{"compound": "amorphous Ca68Zr20B7Mg5", "method": "DFT (r2SCAN)", "remark": "a learned potential made the glass; the alloy has partly unmixed", "harmonic lattice specific heat CV at 100 K [J/(g K)]": 0.379, "harmonic lattice specific heat CV at 150 K [J/(g K)]": 0.441, "harmonic lattice specific heat CV at 200 K [J/(g K)]": 0.471, "harmonic lattice specific heat CV at 250 K [J/(g K)]": 0.487, "harmonic lattice specific heat CV at 300 K [J/(g K)]": 0.497, "harmonic lattice specific heat CV at 400 K [J/(g K)]": 0.508}
{"compound": "amorphous Ge33Se37S30", "method": "r2SCAN+rVV10", "remark": "a learned potential made the glass", "harmonic lattice specific heat CV at 500 K [J/(g K)]": 0.384, "harmonic lattice specific heat CV at 600 K [J/(g K)]": 0.388}
{"compound": "amorphous W58Ir25Fe17 alloy", "method": "DFT (r2SCAN)", "remark": "a learned potential made the glass; some cells are partly ordered", "harmonic lattice specific heat CV at 500 K [J/(g K)]": 0.149, "harmonic lattice specific heat CV at 600 K [J/(g K)]": 0.150}
{"compound": "a-ZrO2-Ta2O5 (molar ratio 86.4:13.6)", "method": "r2SCAN+rVV10", "remark": "a learned potential made the glass", "harmonic lattice specific heat CV at 500 K [J/(g K)]": 0.471, "harmonic lattice specific heat CV at 600 K [J/(g K)]": 0.487}
{"compound": "a-In2O3-GeO2-SnO2-ZnO (molar ratio 29.9:28.6:24.7:16.9)", "method": "r2SCAN+rVV10", "remark": "a learned potential made the glass", "harmonic lattice specific heat CV at 500 K [J/(g K)]": 0.467, "harmonic lattice specific heat CV at 600 K [J/(g K)]": 0.482}
{"compound": "a-Si0.83La0.1Al0.07O0.56N0.91", "method": "r2SCAN+rVV10", "remark": "a learned potential made the glass", "harmonic lattice specific heat CV at 500 K [J/(g K)]": 0.801, "harmonic lattice specific heat CV at 600 K [J/(g K)]": 0.854}
{"compound": "a-Ta2O5-TiO2-GeO2-HfO2 (molar ratio 50.4:19.5:18:12)", "method": "r2SCAN+rVV10", "remark": "a learned potential made the glass", "harmonic lattice specific heat CV at 500 K [J/(g K)]": 0.389, "harmonic lattice specific heat CV at 600 K [J/(g K)]": 0.404}
{"compound": "a-SiO2-TiO2-Nb2O5 (molar ratio 63.9:31.4:4.7)", "method": "r2SCAN+rVV10", "remark": "a learned potential made the glass", "harmonic lattice specific heat CV at 100 K [J/(g K)]": 0.258, "harmonic lattice specific heat CV at 150 K [J/(g K)]": 0.394, "harmonic lattice specific heat CV at 200 K [J/(g K)]": 0.506, "harmonic lattice specific heat CV at 250 K [J/(g K)]": 0.597, "harmonic lattice specific heat CV at 300 K [J/(g K)]": 0.671, "harmonic lattice specific heat CV at 400 K [J/(g K)]": 0.781}
{"compound": "amorphous Si50B25K25 oxide", "method": "r2SCAN+rVV10", "remark": "a learned potential made the glass", "harmonic lattice specific heat CV at 100 K [J/(g K)]": 0.336, "harmonic lattice specific heat CV at 150 K [J/(g K)]": 0.473, "harmonic lattice specific heat CV at 200 K [J/(g K)]": 0.586, "harmonic lattice specific heat CV at 250 K [J/(g K)]": 0.680, "harmonic lattice specific heat CV at 300 K [J/(g K)]": 0.761, "harmonic lattice specific heat CV at 400 K [J/(g K)]": 0.886}
{"compound": "amorphous Ge44S23Te22Se11", "method": "r2SCAN+rVV10", "remark": "a learned potential made the glass", "harmonic lattice specific heat CV at 500 K [J/(g K)]": 0.320, "harmonic lattice specific heat CV at 600 K [J/(g K)]": 0.323}
{"compound": "amorphous Co60Fe19B16Si5 alloy", "method": "DFT (r2SCAN)", "remark": "a learned potential made the glass", "harmonic lattice specific heat CV at 100 K [J/(g K)]": 0.228, "harmonic lattice specific heat CV at 150 K [J/(g K)]": 0.325, "harmonic lattice specific heat CV at 200 K [J/(g K)]": 0.382, "harmonic lattice specific heat CV at 250 K [J/(g K)]": 0.418, "harmonic lattice specific heat CV at 300 K [J/(g K)]": 0.441, "harmonic lattice specific heat CV at 400 K [J/(g K)]": 0.467}
{"compound": "a-Ta2O5-TiO2-SiO2-La2O3 (molar ratio 29.1:39.7:27.8:3.3)", "method": "r2SCAN+rVV10", "remark": "a learned potential made the glass", "harmonic lattice specific heat CV at 500 K [J/(g K)]": 0.482, "harmonic lattice specific heat CV at 600 K [J/(g K)]": 0.503}